Simulation summary

* (001)-oriented OsSbTe surface in P2_1/c, 9.2 Å thick film: optB88-vdW theoretical band gap Eg 0.00 eV